amorphous InGaO_x (In/Ga = 3/1), In atom (bonded to 5 O; 3.66 Å from the defect) at an O vacancy holding two H (charge 0; as two H on metals; the missing O was bonded to 3 In and 1 Ga; nearest metals In at 2.1 Å, Ga at 2.2 Å, In at 2.3 Å, In at 2.4 Å and In at 3.3 Å); DFT (r2SCAN) (remark: such values missed their lab check, which had only other elements; a learned potential made the glass); quadrupole coupling C_Q of ¹¹⁵In: 261 MHz; field-gradient asymmetry η: 0.60
amorphous mixed oxide of indium, gallium and zinc in the atomic proportions 5:1:3, In atom (bonded to 6 O at 2.10 to 2.31 Å), defect-free, quenched sample 5; HSE06 on r2SCAN geometries (remark: such values missed their lab check, which had only other elements; a learned potential made the glass); quadrupole coupling C_Q of ¹¹⁵In: -141 MHz